a collision-limit estimate on ωB97M-V//PBE0-D3(BJ) predicts that the gas-phase reaction InH2(SH) → InH2 + SH (remark: not checked against measurements) has a log10 of the upper-bound first-order rate constant (s⁻¹) in the high-pressure limit at 200 °C of -19.6, a log10 of the upper-bound first-order rate constant (s⁻¹) in the high-pressure limit at 300 °C of -13.2 and a log10 of the upper-bound first-order rate constant (s⁻¹) in the high-pressure limit at 400 °C of -8.8. transition-state theory with Eckart tunneling on ωB97M-V//ωB97X-D3(BJ) gives the gas-phase reaction C6H5NH2 + cyclo[OSiH2OSiH2OSiH2OSiH2] → C6H5NHSiH2OSiH2OSiH2OSiH2OH (second reactant: a molecular model of a siloxane ring of four Si; surface modeled: silica) (remark: not checked against measurements) a log₁₀ reaction probability per collision (100 °C, high-pressure limit) of -23.8, a log₁₀ reaction probability per collision (200 °C, high-pressure limit) of -20.2, a log₁₀ reaction probability per collision (300 °C, high-pressure limit) of -17.8 and a log₁₀ reaction probability per collision (400 °C, high-pressure limit) of -16.1. r2SCAN gives interstitial Re in diamond cubic Si in Fd-3m (net spin 1 μB at charge 0 and 2 μB at charge -1) (remark: the spin is unsure) a configuration-coordinate difference ΔQ between the q = 0 and q = -1 equilibrium geometries of 0.44 amu^½ Å and a maximum atomic displacement between charge states 0 and -1 of 0.02 Å. r2SCAN+rVV10//rev-vdW-DF2 gives the reaction CH3CH2OH* + Cl* → CH3CH2O* + HCl* on Rh(111) (remark: the same calculation in rev-vdW-DF2 missed its lab check; a lower path, on which other bonds change too, may exist; the slab's lower magnetic state isn't used) an activation barrier from reactants adsorbed at infinite separation of 1.92 eV. ωB97M-V without VV10//ωB97X-D3(BJ) gives gaseous Rh(CO)(N2) (name: carbonyl(dinitrogen)rhodium) a μ of 2.09 D. r2SCAN gives P incorporated on the Ca sublattice in α-CaF$_{2}$ (remark: this charge state isn't settled) a phosphorus Bader net charge at a total defect charge of -4 of -1.35 e and a phosphorus Bader net charge at a total defect charge of -5 of -2.02 e. PBEsol predicts that GaPd$_{2}$Y in Pnma (r2SCAN-optimized geometry, lattice parameters a > b > c) has a ballistic-limit conductance per cross-sectional area, current crossing the (111) plane of 0.445 ×10¹⁵ S/m². transition-state theory on rev-vdW-DF2 on r2SCAN+rVV10 geometries predicts that one NH3 molecule in hydrogenated amorphous silicon carbide (SiC:H) with 42% H (modelled as Si40C44H60) (remark: not checked against measurements; the glass is a bond-switching model; uncertain by an order of magnitude or more; a real film may be far more permeable; in some cells a lower path may be missing) has a log10 permeability in mol/(m s Pa) at 25 °C (dilute-gas limit, median of 5 cells) of -40.4, a log10 permeability in mol/(m s Pa) at 200 °C (dilute-gas limit, median of 5 cells) of -31.4 and a log10 permeability in mol/(m s Pa) at 400 °C (dilute-gas limit, median of 5 cells) of -26.8. HSE06-D3(BJ)//r2SCAN+rVV10 predicts that the ligand transfer F* + BCl3 → Cl* + BFCl2, which hands Cl to a top Zr atom (originally bonded to 6 F; already with 2 Cl in place of as many F) on β-ZrF4(100) (1.54 nm² cell) (remark: not checked against measurements; includes a rearrangement after desorption; other bonds change too) has a ΔE$_{des}$ of the gaseous product of -0.74 eV. r2SCAN-D4//ωB97X-D3(BJ) gives the gas-phase dissociation Sn(iPr)(NMe2)3 → Sn(iPr)(NMe2)2 + NMe2 (remark: not checked against measurements) a dissociation energy at 0 K of 2.06 eV. ωB97M-V/SMD//B3LYP-D4 gives the Si–N scission of a water-solvated silicon nitride cluster (Si(NHSiH$_{3}$)$_{2}$(NH$_{2}$)-NHSiH$_{3}$) by HF in combination with the H$_{3}$O⁺ cation (associative mechanism, 3 additional explicit waters, preformed etchant complex at 1 mol/L) (remark: this method missed its lab check) a ΔE$_{elec}$ of the product complex vs. separated reactants of -199.4 kJ/mol. r2SCAN predicts that an In atom (bonded to 6 O; 3.44 Å from the defect) at an O vacancy holding one H (charge -1; as H on metal; the missing O was bonded to 2 Ga and 1 Zn; nearest metals Ga at 1.6 Å, Zn at 1.6 Å, Ga at 1.9 Å, Zn at 3.6 Å and Ga at 3.8 Å) in amorphous InGaZnO4 (remark: such values missed their lab check, which had only other elements; a learned potential made the glass; metals trap two of the electrons, and in HSE06 such forms are almost never as stable as charge +1; includes a lasting rearrangement of the glass; the sign means little, as η is near 1) has a C_Q(¹¹⁵In) of -225 MHz and an asymmetry parameter of the nuclear quadrupole interaction of 0.94. PBEsol predicts that manganese-doped Hf$_{0.5}$Zr$_{0.5}$O$_{2}$ in the polar Pca2_1 phase, Mn on 6.25% of cation sites with compensating V_O on 3.12% of O sites (cell and ions relaxed to zero stress, single Hf$_{15}$Zr$_{15}$Mn$_{2}$O$_{62}$ SQS cell, single-domain state, 1 along the long axis, 3 along P measured from the fluorite phase) (remark: not checked against measurements) has a piezoelectric modulus e$_{33}$ of -1.16 C/m², a piezoelectric modulus e$_{31}$ of -1.26 C/m², a piezoelectric modulus e$_{32}$ of -1.48 C/m², a piezoelectric modulus e$_{15}$ of -0.17 C/m² and a piezoelectric modulus e$_{24}$ of 0.63 C/m². r2SCAN-D4//ωB97X-D3(BJ) predicts that the gas-phase protolysis ScCp3 + HCOOH → Sc(HCOO)Cp2 + CpH (remark: the same calculation in ωB97M-V missed its lab check on activation energies) has an activation enthalpy ΔH‡ at 298 K for the singlet pathway from isolated reactants of -73.1 kJ/mol. r2SCAN predicts that P on Ge's site next to interstitial H in diamond-cubic Ge in Fd-3m (at the measured lattice, charge 0, C3v symmetry, local vibrational mode: the 2nd highest of 4, a bend or wag of H across its bond to Ge, 2-fold degenerate) (remark: the structure may be metastable in r2SCAN) has a kinetic energy distribution (KED) fraction for the H atom in the defect of 0.99. ωB97X-D3(BJ) predicts that the gas-phase reaction Si(CH3)2(N(CH3)2)2 + Si(OH)(NH2)3 → Si(CH3)2(N(CH3)2)(OSi(NH2)3) + HN(CH3)2 (second reactant: a molecular model of a silanol on nitride; surface modeled: silicon nitride) has a reaction entropy ΔS$_{r}$ (298 K, 1 bar) of -12.3 J/(mol K) and a ΔZPE_rxn of 3.8 kJ/mol. vdW-DF2 predicts that SiH$_{2}$Cl$_{2}$ on W(110) with one threefold-hollow O per two surface W atoms in a (2×1) arrangement (coverage 0.88 per nm², reacted: split into SiH2Cl (on W) and Cl (on W), 1 Si-Cl bond opened) (remark: not checked against measurements; other products may be lower) has a reactive chemisorption energy, gas-phase reference (negative = exothermic) of -0.55 eV. DLPNO-CCSD(T)/CBS//B3LYP-D4 plus ωB97M-V/SMD solvation with no outer waters and a literature proton hydration energy predicts that the aqueous equilibrium [Si(C3H3O4)(OH)3] ⇌ [Si(C3H2O4)(OH)3]⁻ + H⁺ (ligand, in any protonation state: malonate) (remark: the same calculation in ωB97M-V/SMD missed its lab check; the method's mean absolute error on like measurements is 4.4 log units) has an acidity constant pK_a at 25 °C of 4.3. RPBE gives adsorbed HBr on bare Pd(111) (coverage 0.95 per nm², reacted: split into Br (on Pd) and H (on Pd), 1 Br-H bond opened) (remark: the same calculation in r2SCAN+rVV10 missed its lab check) a reactive chemisorption energy, gas-phase reference (negative = exothermic) of -1.37 eV. HSE06 on r2SCAN+rVV10 geometries gives zinc-doped ZrO$_{2}$ in the polar Pca2_1 phase, Zn on 9.38% of cation sites with compensating V_O on 4.69% of O sites (fully relaxed, one Zr$_{29}$Zn$_{3}$O$_{61}$ SQS, uniform shift-across (SA) switching path through Pbcm, O passing through the cation planes) (remark: not checked against measurements) a ferroelectric switching barrier of 152.3 meV per formula unit. B2GP-PLYP-D3(BJ)//ωB97X-D3(BJ) gives the gas-phase electron-impact dissociative ionization TaO(NH$_{2}$)$_{3}$ + e⁻ → O⁺ + Ta(NH$_{2}$)$_{3}$ + 2e⁻ (remark: not checked against measurements) a thermochemical reaction threshold ΔE(0 K) of 22.17 eV. r2SCAN-D4//ωB97X-D3(BJ) predicts that the fragmentation of an isolated Rh(SiH$_{3}$)(CO) molecule into Rh(CO)⁻ and SiH$_{3}$ upon electron attachment (remark: not checked against measurements) has a thermochemical reaction threshold ΔE(0 K) of 1.56 eV. RPBE//r2SCAN+rVV10 gives the removal of one surface atom as AuBr2(g) on initially bare Au(100), after adsorbing 17.8 Br per nm² (1.34 nm² cell) (remark: not checked against measurements; a rebuilt layer, which a real surface needn't reach; an upper bound) a lowest removal energy found among the sites, with any ligands supplied by the surface of -1.28 eV. rev-vdW-DF2 predicts that BOC(CH3)(CHC(CH3)(O)) adsorbed on Ir(211) has a net adsorbate charge (Bader partitioning of the electron density) of 0.07 e, a ΔΦ (after minus before adsorption) at one adsorbate per 1.09 nm² of -1.17 eV and a top harmonic vibrational frequency of the adsorbed species of 3063 cm^-1.